Calculated properties

Compound; Space group; System; Theory; Remark; E_surf [J/m2]
Si2CGe; P3m1; (11-20) surface, 6.8 Å film; DFT-PBEsol; -; 0.5
B2 iron rhodium; Pm-3m; (110)-oriented surface, 12.6-Å-thick slab; RPBE; doubtful: it includes the strain energy of another functional's geometry; 1.8
stannite Cu2CdGeSe4; I-42m; (100) surface, 5.7 Å film; DFT-PBE; doubtful: it includes the strain energy of another functional's geometry; 0.7
GeSiN2O; Cc; (010) surface, 11.2 Å film; MACE-MPA-0+D3(BJ) (machine-learned potential); -; 1.9
CoNiGeSi; Pmn21; (010) surface, 10.7 Å film; DFT-PBEsol; doubtful: it includes the strain energy of another functional's geometry; 2.4
ordered In0.5Ga0.5As; Pmn21; (100)-oriented surface, 8.3-Å-thick slab; LAK; doubtful: it includes the strain energy of another functional's geometry; 0.6
Cd2ZnS3; C2; (100)-oriented surface, 12.0-Å-thick slab; DFT-r2SCAN; -; 0.5
HfTi3; P63/mmc; (0001) surface, 7.0 Å film; DFT-PBEsol; -; 2.1